[optB88-vdW] SnWS3Te (P-6m2) (remark: doubtful: it includes the strain energy of another functional's geometry): formation enthalpy = -0.39 eV atom⁻¹
[PET-OMat-S (machine-learned potential)] AlGaTi2 (Cmmm), under biaxial strain of +1.5% in the (100) plane, other dimensions fixed: strain energy Es = 5.602 meV atom⁻¹, mean biaxial stress (tension positive) = 3.635 GPa